First-principles data

We ran r²SCAN+D3 on SrGa2Se4 (strontium selenogallate) (space group I-4, no. 82) and found that its volume is 27 Å³ per atom.